Calculated properties

When a nanosheet of kermesite (Sb2OS2) (2-layer) is calculated with r²SCAN, the computed min. direct gap is 1.892 eV.

We ran optPBE-vdW on a nanosheet of rhombohedral Zr3TaTe8 [R-3m] (2-layer) and found that its WF is 4.86 eV.

We ran PBEsol+DMFT on the (110) surface of tetragonal TiVAl2 [P4/mmm] (film thickness 3.8 Å) and found that its highest long-lived on-site d-electron moment in the paramagnetic (PM) phase is 0.673 μB, its largest instantaneous d-shell magnetic moment is 2.035 μB and its m*/m_band is 1.912.

We ran LDA on the (001) surface of Hf2NbC3 [I4/mmm] (6.8 Å film) and found that its WF is 3.83 eV.

We ran PBEsol on the (111) surface of cubic Ta2Co6B [Fm-3m] (film thickness 4.2 Å) and found that its WF is 5.25 eV.

We ran r²SCAN on the point defect Be_Mg in orthorhombic MgCdZn2Se4 [Pmm2] (1 out of 4) and found that its a-axis lattice constant is 4.094 Å, its b-axis lattice constant is 4.097 Å, its unit cell dimension c is 11.64 Å, its average distance from the impurity site to the 4 nearest atoms is 2.287 Å and its volume change per atom is -2.531 %.

We ran r²SCAN on monoclinic CsKNa2Te2 [P21/m] and found that its effective mass of electrons is 0.25 m_0.

We ran r2SCAN+rVV10 on orthorhombic MnGa2SbO8 [Cmmm] and found that its spin polarization ratio near the Fermi energy is 74.05 % and its maximum spin magnetic moment on a single atom is 2.413 μB.

When monoclinic Zr4Se2Te3S3 [Cm] is calculated with rVV10, the bulk modulus is 29 GPa.

When rhombohedral MnZnCr3AlSe8 [R3m] is calculated with HSE06, the computed VBM–CBM gap is 1.27 eV.

We ran r²SCAN on the point defect Fe_Tc in cubic LiCa2TcH6 [Fm-3m] (1 out of 4) and found that its a-axis lattice constant is 7.259 Å, its average distance from the impurity site to the 6 nearest atoms is 1.682 Å and its volume change per atom is -1.610 %.

When cubic YScInAl [F-43m] is calculated with r²SCAN, the a-axis lattice constant is 7.156 Å, the crystallographic density D_x is 4.997 g cm⁻³, the avg. NN distance r_NN is 3.099 Å and the closest atom–atom distance is 3.099 Å.

When the point defect S_N in tetragonal SrTaNO2 [P4mm] (1 out of 6) is calculated with HSE06 (remark: doubtful: it includes the strain energy of another functional's geometry), the substitution energy is 0.50 eV.

When the point defect W_V in monoclinic VPt4 [C2/m] (1 out of 6) is calculated with HSE06, the density of states within about 0.4 eV of the Fermi energy is 0.783 states/eV per atom.

We ran r²SCAN on Se substituting for As (site 2 of 6) in In4Ga3As6Sb [Cm] (1 in 18) and found that its computed gap between the highest occupied and lowest unoccupied levels is 0.000 eV.

We ran WC on the point defect Ge_Pt^{0} (next to 12 Pt) in cubic Pt7Ge [Fm-3m] (calculated in a cell of 32 atoms) and found that its density of states within about 0.4 eV of the Fermi energy is 0.878 states/eV per atom.